{"compound": "orthorhombic (Pca2_1) Hf0.5Zr0.5O2(001) ferroelectric capacitor with Ti-terminated TiN(111) electrodes at zero bias", "system": "8 cation planes thick, ordered alloy, rock-salt TiN strained to fit the film, abrupt single-domain model, polarization counted from cubic fluorite, with Ti in place of all the outermost cations at its top interface, polarized away from the top interface", "method": "PBEsol on r2SCAN+rVV10 geometries", "remark": "the same calculation in HSE06 missed its lab check; the film became distorted at an interface", "electron SBH at the interface on the head side of the polarization vector [eV]": 0.34}
{"compound": "a shorted capacitor of polar (Pca21) ZrO2 (001) between Mo-ended MoN(0001) electrodes", "system": "8 cation planes thick, NiAs-type MoN strained to fit the film, abrupt single-domain model, polarization counted from cubic fluorite", "method": "LDA on r2SCAN+rVV10 geometries", "remark": "the same calculation in HSE06 missed its lab check; the electrode is strained by up to 7.6%", "Φ_n (P pointing away from the interface) [eV]": 0.84, "electron SBH at the interface on the head side of the polarization vector [eV]": 1.72, "hole Schottky barrier height with polarization pointing away from the interface [eV]": 2.97, "hole barrier Φ_h at the interface with positive bound polarization charge [eV]": 2.09}